According to optB88-vdW, CdGaBiTe in R3m has a heat of formation of -0.2 eV/atom.
According to HSE06+D3(BJ), AsO₂ in Pmna has a theoretical band-gap energy of 0.0 eV.